DFT results

ωB97M(2)//PBE0-D3(BJ) run on gas-phase reaction As(nPr)3 → AsH(nPr)2 + propene (remark: not checked against measurements) finished: reaction enthalpy at 298 K = 101.7 kJ/mol
CCSD(T)//PBE0-D3(BJ) run on gas-phase reaction TaI5 + H2 → TaHI4 + HI (remark: not checked against measurements) finished: reaction enthalpy at 298 K = 92.8 kJ/mol